crystal	symmetry	case	theory	result
MgSnBi2	I-42d, tetragonal	at 6 GPa	PET-OMAD-S (machine-learned potential)	volume 33 Å3/atom
CSi<sub>5</sub>	C222, No. 21	-	DFT-PBEsol	formation enthalpy 0.2 eV per atom
Heusler MnFe<sub>2</sub>Si	-	-	DFT-PBEsol	mean density of states in a window of roughly ±0.2 eV centred on E<sub>F</sub> 1.002 states/eV per atom; average Fermi velocity 1.350 10⁵ m/s; spin polarization P close to the Fermi level 97.74 %; maximum site-projected spin moment 2.373 Bohr magnetons
CuIn<sub>4</sub>MnSe<sub>8</sub>	R3m, No. 160	-	DFT-r2SCAN	formation enthalpy -0.6 eV per atom